Compound	Case	Functional	Remark	Result
gaseous IrMeCl2	name: dichloro(methyl)iridium	ωB97M-V//ωB97X-D3(BJ)	not checked against measurements; a ground state's spin is unsure	adiabatic ionization energy 9.38 eV
bare Ru(0001)	reaction MoCl5 → MoCl4* + Cl* at a full inhibitor layer of acetic acid (bound by AcOH → C2H3O2* + ½ H2; 7.6 per nm²), less one molecule per cell,, 1.57 nm² cell	r2SCAN+rVV10	not checked against measurements; the inhibitors move aside, over an unknown barrier	reaction energy (from the separated reactants to the adsorbed products) -2.37 eV
amorphous SiO2 with 4.1 OH per nm²	tricarbonyl(cycloheptatriene)molybdenum adsorbed on a full inhibitor layer of acetic acid (bound by AcOH + OH* → C2H3O2* + H2O; 3.4 per nm²), less one molecule per cell,, 1.45 nm² cell	HSE06-D3(BJ)//r2SCAN+rVV10	not checked against measurements; one patch of a glass that a learned potential made; the slab has a lower form	molecular adsorption energy (negative if bound) -0.85 eV
InGaZnO4 in a low-density amorphous state at 5.24 g/cm³	In atom (bonded to 5 O; 3.26 Å from the defect) at interstitial H (charge -1; as a hydroxyl; nearest metals Ga at 2.5 Å, In at 2.6 Å, In at 2.9 Å, Ga at 2.9 Å and In at 3.0 Å)	r2SCAN	not checked against measurements; a learned potential made the glass; metals trap two of the electrons, and in HSE06 such forms are almost never as stable as charge +1; includes a lasting rearrangement of the glass; without the cell's charged background, about 0.2 eV higher per unit of positive charge; with the core hole its sign may differ	initial-state In 1s binding-energy shift (relative to its element's mean in the defect-free film) 0.18 eV; initial-state In 1s binding-energy shift (relative to the same atom without the defect) 0.27 eV
Si28B6P4O75 model of BPSG with three B and two P for every 14 Si	reaction Si-O + NH3 → Si-NH2 + H-O of one molecule with one Si-O bond, attack at the Si of one SiO4 unit, 1.61 Å bond taken as typical, leaving O shared by 2 Si with a bridging angle of 139°	r2SCAN+rVV10	the glass is a bond-switching model	zero-point correction to the energy of the molecule beside the bond before it reacts (relative to the free gas and the empty glass) 0.08 eV
amorphous Si3N4 with 4.3 NH2 and 4.3 NH per nm²	reaction [C2H3O2]* + RuCpEt(CO)2 → [C2H3O2]Ru(C5H5)Et(CO)* + CO (RuCpEt(CO)2 = dicarbonyl(cyclopentadienyl)(ethyl)ruthenium) at a full inhibitor layer of acetic acid (bound by AcOH + NH2* → C2H3O2* + NH3; 4.3 per nm²), 1.16 nm² cell	optB88-vdW//r2SCAN+rVV10	not checked against measurements; its edge-sharing tetrahedra may be unusually reactive; one patch of a glass that a learned potential made; the separated products may be too high; the slab has a lower form	reaction energy (from the separated reactants to the separated products) 1.04 eV
surface reaction SiH4* + Br* → SiH3* + HBr* on the Si-terminated Mo3Si(110) surface	-	RPBE//rev-vdW-DF2	not checked against measurements	reaction energy (each species adsorbed separately) 1.10 eV
amorphous In-Ga-Zn oxide (In:Ga:Zn = 2:1:2)	H atom (neighbours Zn at 1.64 Å (which has 3 O), In at 2.05 Å (4 O); nearest O at 2.51 and 2.68 Å) at interstitial H (charge -1; as H on metal; nearest metals Zn at 1.6 Å, In at 2.0 Å, Zn at 2.8 Å, Zn at 3.5 Å and Zn at 3.6 Å)	r2SCAN	such values missed their lab check, which had only other elements; a learned potential made the glass; usually not the lowest form at this charge	quadrupole coupling C_Q of ²H 0.044 MHz; field-gradient asymmetry η 0.69
amorphous HfO2 with 6.7 OH per nm²	reaction O-H* + benzaldehyde → O-(benzaldehyde·H)*, 1.19 nm² cell, gas at 10 Pa	transition-state theory on ωB97M-V//r2SCAN+rVV10	r2SCAN+rVV10 missed its lab check on sticking probabilities; one patch of a glass that a learned potential made; the product can fall back, so it assumes a further step that takes 1 s; with estimated vibrations	log10 of the net rate per site in s⁻¹, ignoring competing reactions (150 °C) -8.2; log10 of the net rate per site in s⁻¹, ignoring competing reactions (250 °C) -7.6; log10 of the net rate per site in s⁻¹, ignoring competing reactions (350 °C) -8.6; log10 of the net rate per site in s⁻¹, ignoring competing reactions (450 °C) -9.5
clean α-Al2O3(0001) slab	surface O atom (bonded to 2 Al, and to Si of the adsorbate; 0.2 Å above the adsorbate-free surface's top heavy atom; one of 3 alike) beside reacted SiH2I2 (split into SiH (on O), H (on Al) and 2 × I (on Al)), surface coverage 0.73 nm⁻²	PBEsol ΔSCF on r2SCAN+rVV10 geometries	its lab check passed, but had no case like this; other products may be lower	core-level O 1s binding energy (from the vacuum level of the adsorbate-free surface, calibrated to one measured line) 536.59 eV; core-level O 1s binding-energy shift (relative to the substrate's own line) 1.13 eV
bare Mo(110) surface	tetrakis(dimethylamido)molybdenum adsorbed on a full inhibitor layer of (dimethylamino)trimethylsilane (bound by SiMe3(NMe2) → SiC5H14N* + ½ H2; 2.0 per nm²), less one molecule per cell,, 1.54 nm² surface unit cell, gas-phase pressure of 10 Pa	transition-state theory on optB88-vdW//r2SCAN+rVV10	not checked against measurements; with estimated vibrations	log10 of the equilibrium fractional coverage by the intact molecule, ignoring reactions (250 °C) 0.0
bare Si(100) p(2×2) surface with tilted dimers	Cl atom (in ClH2Si; bonded to Si) of reacted SiH2Cl2 (split into ClH2Si (on Si) and Cl (on Si)), surface coverage 0.85 nm⁻²	PBEsol ΔSCF on r2SCAN+rVV10 geometries	not checked against measurements; other products may be lower	core-level Cl 2p3/2 binding-energy shift (relative to Cl bonded to Si in gaseous SiH2Cl2) -1.91 eV